crystal  symmetry  theory  average QTAIM charge of Mn [e]  average QTAIM charge of Pd [e]  average QTAIM charge of Te [e]
PdMn₂Te₆  P3̄1m, No. 162  r2SCAN+rVV10  0.84  -0.12  -0.26